BEEF-vdW + harmonic transition-state theory on rescaled rev-vdW-DF2 geometries and vibrations predicts that boron diffusion from below toward the θ-CuAl2(001) surface with Al termination (1.4 B atoms/nm², from its most stable site 2.15 to 5 Å deep to that up to 2.15 Å deep) (remark: not checked against measurements) has a log₁₀ rate constant (s⁻¹) at 200 °C of 7.1, a log₁₀ rate constant (s⁻¹) at 300 °C of 8.2 and a log₁₀ rate constant (s⁻¹) at 400 °C of 8.9.
r²SCAN+rVV10 gives hexafluorobutadiene adsorbed on bare TiN(111), ending in Ti (coverage 1.08 per nm², intact) (remark: the slab's magnetism is unchecked; the slab's magnetism is probably much exaggerated; at best metastable, as a reacted form is lower in r2SCAN+rVV10) a Q_Bader(adsorbate), net of -0.22 e, a change in work function on adsorption (ΔΦ) of -1.06 eV and an absolute Hirshfeld spin moment of the adsorbate of 0.19 μ_B.
rev-vdW-DF2 with spin-orbit coupling predicts that PtSSe (S-Pt-Se from the top) on ZrS2 in the AbC AbC stacking (sites lettered from the bottom, anions in capitals, strained to a common lattice) (remark: not checked against measurements) has a computed band-gap energy of 0.28 eV.
r²SCAN+rVV10 predicts that the As interstitial in h-boron nitride has a Bader charge of the As atom in charge state -3 of -0.76 e.
TASK predicts that oxygen vacancy with incorporated nitrogen near the interface between amorphous ZrO2 and the amorphous SiO2 beneath it (1.2 Å into the amorphous ZrO2 from interface 1) (remark: one site in one model; a metastable level in HSE06; the defect moves or rebonds away from this site; includes a wider rearrangement of the stack; the same calculation in HSE06 missed its lab check) has a (+2/+1) charge transition level above the VBM of amorphous ZrO2 of 2.01 eV and a (+1/0) charge transition level above the VBM of amorphous ZrO2 of 1.84 eV.
HSE06 predicts that Ga-site Li adjacent to a N vacancy defect in wurtzite gallium nitride (charge 0, spin 1/2, about Cs symmetry, nucleus: N with 4 Ga at 1.91 to 1.98 Å, 1.91 Å from the atom with the most spin, mean of 2 alike) (remark: this charge is never the stable one) has a p-projected spin magnetization within the atom's PAW sphere of 0.026 electrons.
RPBE on r²SCAN+rVV10 geometries predicts that (001)-oriented polar orthorhombic Hf0.5Zr0.5O2 (space group Pca2_1) between short-circuited (110)-oriented tungsten electrodes (8 cation planes thick, ordered alloy, bcc W strained to fit the film, abrupt single-domain model, polarization counted from cubic fluorite, with Ti in place of all the outermost cations at its top interface, polarized toward the top interface) (remark: not checked against measurements) has a through-thickness electric field in the film (positive along P, negative against it) of 3.2 MV/cm.
LC-ωPBE-D3(BJ)/SMD//B3LYP-D4 gives the aq. reaction producing Si(OH)4 + SbH3 from H2O + Si(OH)3(SbH2) (undissociated molecules at 1 mol/L in pure water, no explicit solvent) (remark: checked against only a few measurements) a reaction free energy at 25 °C of -88.8 kJ mol⁻¹.
HSE06 ΔSCF on r²SCAN+rVV10 geometries gives a surface Zn atom (bonded to 3 O, and to N of the adsorbate; 1.2 Å below the adsorbate-free surface's top heavy atom; one of 2 alike) beside the adsorbed product of the step O-H* + Sn(tBu)(NMe2)3 → O-Sn(tBu)(NMe2)2* + HNMe2 on hydroxylated w-ZnO(0001) with a bridging OH coverage of 5.6 nm⁻² (coverage 0.92 per nm²) (remark: its lab check passed, but had no case like this; the slab has an unscreened polarization field; the slab's own field lowers the top's lines by roughly 0.2 eV against the substrate's; the product may have lower forms) a Zn 2p3/2 chemical shift referenced to the substrate's own Zn 2p3/2 line of 0.10 eV.
HSE06 gives interstitial He in zinc-blende ZnS (F-43m) (in the lowest form on its migration path) (remark: not checked against measurements) an elastic dipole P at charge 0, with P_ij = P δ_ij (positive for expansion of the host) of 2.1 eV.
HSE06-D3(BJ)//r²SCAN+rVV10 with a ωB97M-V cluster correction gives the etch step (*C)Si(OH)3 + H2O(g) → *CH + Si(OH)4(g) (H2O breaking the last Si-C back bond; once the site has reacted with 2 H2O) on 4H-SiC(0001), with one H on each top Si atom (0.98 nm² cell) (remark: r2SCAN+rVV10 missed its lab check on barriers; may include the relief of strain in an etched pit; on the hexagonally stacked one of this polytype's two terraces) an E(TS) − E(adsorbed products) of 4.42 eV.
transition-state theory on r²SCAN+rVV10 with PBEsol's prefactor predicts that an isolated Zn adatom on Pd(100) (remark: this method missed its lab check on barriers; the slab's magnetism may be an artefact) has a Γ_hop per path in the easiest direction at 25 °C of 0.38 s⁻¹, a Γ_hop per path in the easiest direction at 100 °C of 160 s⁻¹, a Γ_hop per path in the easiest direction at 250 °C of 160000 s⁻¹ and a Γ_hop per path in the easiest direction at 400 °C of 7.2e+06 s⁻¹.
PBEsol ΔSCF on r²SCAN+rVV10 geometries gives a surface Al atom (bonded to 4 O, and to F of the adsorbate; 1.1 Å below the adsorbate-free surface's top heavy atom) beside reacted WF6 (split into F5W (on Al and O) and F (on Al)) on pristine am-Al2O3 surface (coverage 0.90 per nm²) (remark: its lab check passed, but had no case like this; one small patch, and a learned potential made the glass; other products may be lower) an Al 2p3/2 chemical shift referenced to the substrate's own Al 2p3/2 line of 0.45 eV.
r²SCAN predicts that Si-site Mg adjacent to an O vacancy defect in low quartz (silica) (net spin 0 μB at charge +2 and 1 μB at charge +1, in a metastable form at charge +1) (remark: it has rearranged away from the named sites; an unsure charge correction; one vibration describes it poorly; from an extrapolated curve; such values missed their lab check) has a Huang–Rhys factor in charge state +2, starting from the geometry of charge state +1 of 53.
PBE0-D3(BJ) on r²SCAN+rVV10 geometries predicts that the reaction B-O + HCl → B-Cl + H-O of one molecule with one B-O bond in boron-doped amorphous silica (4 B per 15 Si, Si30B8O72 supercell) (at one 1.36 Å bond picked for a low transition state, with the attacked B bonded to 3 O, and the leaving O to 1 B and 1 Si at an angle of 138° to the bond) (remark: the same calculation in r2SCAN+rVV10 missed its lab check on reaction energies; the glass is a bond-switching model; the attacked bond doesn't fully break) has an energy change on reaction, starting from the free gas and the gas-free glass (negative when favoured) of 0.03 eV.
RPBE on r²SCAN+rVV10 geometries gives lone zirconium atom on a free-standing one-layer GaSe membrane with one missing Se atom in the top face (remark: the same calculation in r2SCAN+rVV10 missed its lab check) a relative energy of the permeation transition state (reference: isolated atom) of -2.20 eV and a relative energy of the pass-through transition state (zero: adatom on pristine sheet) of 2.55 eV.
HSE06 gives an In vacancy near the interface of Al2O3 on cation-terminated In0.5Ga0.5As(001) (0.3 Å into the In0.5Ga0.5As from interface 2, the lower cation-terminated (001) face of In0.5Ga0.5As against Al2O3, at a site bonded to 2 As + 3 O) (remark: one site in one model; one charge is only metastable; includes a wider rearrangement of the stack; not converged with the cell's size; this method missed its lab check) a trap energy E_T − E_V for the 0/-1 transition, with respect to the In0.5Ga0.5As valence band of -0.14 eV, a CTL (0/-1) depth below the In0.5Ga0.5As CBM of 0.66 eV, a (0/-1) charge transition level above the VBM of amorphous Al2O3 of 1.79 eV, a separation between the amorphous Al2O3 conduction-band edge and the 0/-1 trap level, E_C − E_t of 3.64 eV, a trap energy E_T − E_V for the -1/-2 transition, with respect to the In0.5Ga0.5As valence band of 1.46 eV and a CTL (-1/-2) depth below the In0.5Ga0.5As CBM of -0.94 eV.
r²SCAN with semicore states gives an O atom (bonded to 4 Zn at 1.94 to 2.16 Å) in a-GaZnO (Ga:Zn = 1:5) (defect-free, quenched sample 7) (remark: such values missed their lab check; a learned potential made the glass) a ¹⁷O quadrupole coupling C_Q (eQV_zz/h) of 2.53 MHz.
r²SCAN+rVV10 on rev-vdW-DF2 geometries gives an ordered monolayer of the amine C8H19N (R-NH2 → RNH2*, R = octyl) on bare Ti(0001) substrate (5.39 molecules per nm², 2 per cell) (remark: this kind of calculation missed its lab check; r2SCAN+rVV10's magnetism here may be an artefact; such changes were mostly too negative; without spin, though the layer may be magnetic; its size may be too small, as electrons may leak into the layer) a Φ_coated − Φ_uncoated of -3.22 eV.
HSE06 predicts that Au at a substitutional site in diamond-cubic germanium (Fd-3m) (at the measured lattice, charge 0, spin 1/2, about Cs symmetry, nucleus: Ge with 4 Ge at 2.45 to 2.49 Å, 4.55 Å from the atom with the most spin, mean of 2 alike) (remark: sensitive to the k-mesh; rough, as it's sensitive to the k-mesh; the isotropic part lacks core polarization) has a ⁷³Ge principal hyperfine coupling constant of smallest magnitude of -3.50 MHz, a ⁷³Ge principal hyperfine coupling constant of intermediate magnitude of -3.72 MHz and a ⁷³Ge principal hyperfine coupling constant (largest in magnitude) of -6.63 MHz.
r²SCAN with HSE06 band edges predicts that Nb-site Gd in rhombohedral lithium niobate (R3c) (in the growth that favours it most, with chemical potentials relative to the elements of -8.47 eV for Gd and -7.72 eV for Nb) (remark: the guest's 4f shell is frozen; not checked against measurements) has a defect formation energy E^f for a mid-gap Fermi level of 2.36 eV.
RPBE//r²SCAN+rVV10 predicts that the reaction O(surface) + H2S(g) → S(surface) + H2O(g) on bixbyite Y2O3(111) with 1.5 O nm⁻² substituted by S, starting from the clean surface (1.94 nm² cell) (remark: not checked against measurements) has an average reaction energy from zero to this coverage of -0.08 eV and an incremental reaction energy, averaged from 0.5 per nm² up to this coverage of -0.04 eV.
rev-vdW-DF2 on r²SCAN+rVV10 geometries gives the reaction Zr-O + H2S → Zr-SH + H-O of one molecule with one Zr-O bond in ZrO2 (amorphous) (at one 2.18 Å bond picked as typical, with the attacked Zr bonded to 7 O, and the leaving O to 3 Zr at angles of 102° and 103° to the bond) (remark: not checked against measurements; a learned potential made the glass; other bonds change too; the search is unsure in glasses with a metal) an energy of the pre-reaction complex relative to the gas-phase molecule and the bare glass of 3.43 eV.
PW6B95-D3(BJ)//ωB97X-D3(BJ) predicts that the precursor complex for gas-phase protolysis, CoCl2 + (CH3)3CNH2 → Co((CH3)3CNH)Cl + HCl (quartet) (remark: not checked against measurements) has an enthalpy change from the free reactants at 298 K of -132.2 kJ mol⁻¹.
HSE06 gives Mg on Hf's site next to Ta on Hf's site in monoclinic HfO2 (P21/c) (in its lowest form at each charge) (remark: the pair may not be bound; not checked against measurements) a relaxation volume ΔV_rel of the -3 charge state, Fermi energy at the valence band edge of 3.8 Å3 and a charge-state -3 relaxation volume, Fermi level pinned to the conduction band edge of 3.6 Å3.
ωB97M-V/SMD//B3LYP-D4 with no outer waters gives the aqueous [Cr(NO3)(OH)(H2O)4]⁺ ion (octahedral, quartet, ligand bound by 1 O; ligand, in any protonation state: nitrate) (remark: a structure keeps a stray imaginary mode) a Cr–O(ligand) Wiberg bond index of 0.37, a Cr–OH Wiberg bond index of 0.70, a minimum chromium–water Wiberg bond index of 0.27 and a maximum Cr–OH₂ Wiberg bond index of 0.33.
HSE06 on r²SCAN+rVV10 geometries gives layered hexagonal (held flat) AlN with Mg on 12.5% of the cation sites and Hf on 12.5% of the cation sites, with the dopants filling whole columns along c (stress-free, Al36Mg6Hf6N48 cell) (remark: not checked against measurements) an energy referenced to the wurtzite polymorph of 143.6 meV per formula unit.
ωB97X-D3(BJ) gives gas-phase ligand exchange between SnH3(CH3) and AlH3 to form SnH4 and AlH2(CH3) a length of the reacting Sn–C bond in the first reactant of 2.13 angstrom, a MBO of the reacting Sn–C bond in reactant 1 of 1.04, a Hirshfeld charge of Sn in the first reactant of 0.39 e, a length of the reacting Al–H bond in the second reactant of 1.59 angstrom, a BO_Mayer(Al–H) of the reacting bond in reactant 2 of 0.95 and a Hirshfeld charge of the aluminum atom in the second reactant of 0.49 e.
harmonic transition-state theory on rev-vdW-DF2 gives the reaction chd* → cyclo[CH2CHCHCHCHCH]* + H* on Ru(0001) precovered with 5.9 Cl per nm² (1.02 nm² cell, chd: 1,3-cyclohexadiene) (remark: this method missed its lab check on clean surfaces' barriers) a log10 k_f(200 °C) in s⁻¹ of 12.2, a log10 k_f(300 °C) in s⁻¹ of 12.3, a log10 k_f(400 °C) in s⁻¹ of 12.5 and a log10 k_b (s⁻¹ per site, unit coverages) at 300 °C of 8.2.
ωB97M-V/C-PCM//B3LYP-D4 gives H3PO4 + TiF3(OSi(OH)3) → TiF3(OP(O)(OH)2) + Si(OH)4 (aqueous phase) (undissociated molecules at 1 mol/L in pure water, no explicit solvent) (remark: checked against only a few measurements) a reaction free energy at 25 °C of 17.0 kJ mol⁻¹.
PBEsol predicts that an isolated Ni adatom on Rh(111) (remark: the same calculation in r2SCAN+rVV10 missed its lab check on barriers) has an adatom migration barrier for hopping in the most favorable direction of 0.147 eV.
r²SCAN predicts that Mg-site Ru in magnesium aluminate spinel (remark: the spin is unsure) has an unpaired electron count at charge -2 of 2, a Ru local moment for q = +4 (PAW sphere) of 1.09 μ_B, a Ru local moment for q = +3 (PAW sphere) of 0.63 μ_B, a Ru local moment for q = +1 (PAW sphere) of 3.78 μ_B, a Ru local moment for q = 0 (PAW sphere) of 3.23 μ_B and a Ru local moment for q = -1 (PAW sphere) of 2.44 μ_B.